DFT results

A sheet of ZrTeS4 (P2/m) (3 layers) was studied in rVV10, where its valence band maximum below the vacuum level equals 6.22 eV.

As substituting for Se in CoSe (P-3m1) (1 in 18) was studied in LDA, where its DOS near EF (about ±0.4 eV) equals 0.946 states/eV per atom.

A (100) film of Y2Zn2Al (about 10 Å thick (on the ordered crystal's own axes)) was studied in r2SCAN, where its work function Φ equals 3.01 eV.

The (110) face of La₂N₂Pt (I4/mmm) (slab thickness = 10.5 Å) was studied in vdW-DF-cx, where its work function Φ equals 2.94 eV.

Within r2SCAN+rVV10, the point defect Al(Ge) (site 2 of 3) in ordered Sn₀.₂₅Ge₀.₇₅Te (Pm) (site fraction 1/12) is found to have a unit-cell parameter a of 7.348 angstrom, a b of 4.231 angstrom, a cell parameter along the c axis of 7.729 angstrom, a ⟨d⟩ from the doped site to its 3 NNs of 2.809 angstrom and a change in average atomic volume of -0.680 %.

The (010) face of PS₄Sc₅ (Immm) (slab thickness = 10.3 Å) was studied in HISS (remark: doubtful: it includes the strain energy of another functional's geometry), where its surface energy equals 0.68 J m-2.

fcc plutonium(II) hydride was studied in LDA (remark: not the ground state), where its DOS near EF (about ±0.4 eV) equals 1.926 states/eV per atom, its near-EF spin polarization equals 84.17 % and its max. atomic spin moment ms equals 5.031 Bohr magnetons.

Within HSE06, the point defect Vac(Au)× (10-fold site) in Ag₇Au₄ (P6̄m2) (supercell of 33 atoms, under gold-rich conditions) (remark: doubtful: it includes the strain energy of another functional's geometry) is found to have an E_form of 0.70 eV.

AuCu₂Pd₃Pt₂ (C2/m) was studied in PBEsol, where its calculated band gap equals 0.00 eV.

The (110) face of IrPdTe₃ (Cmc2₁) (slab thickness = 8.0 Å) was studied in r2SCAN, where its surface energy equals 0.66 J m-2.

Within PBEsol, CsCuF₃ (P4/mbm) (remark: doubtful) is found to have an incompressibility of 33 GPa.

Within r2SCAN, the point defect Na(Ca) in Ca₃LiO₆Sb (R3̄c) (site fraction 1/12) is found to have a substitution energy E_sub of 5.07 eV.

The point defect Ge(Si) in NpPd₂Si₂ (I4/mmm) (site fraction 1/10) was studied in r2SCAN (remark: not the ground state; doubtful: it includes the strain energy of another functional's geometry), where its substitution energy E_sub equals 0.32 eV.

niobium(II) oxide (Pm3̄m) was studied in PBEsol, where its DOS near EF (about ±0.4 eV) equals 0.394 states/eV per atom.

A neutral Cu interstitial in RaCoTeO6 (P312) (27-atom cell, from the pure elements) was studied in PBEsol, where its E_form equals 1.38 eV.

Within PET-OMAD-S (machine-learned potential), MoNbTi (P3m1) is found to have a formation energy of -0.09 eV atom⁻¹.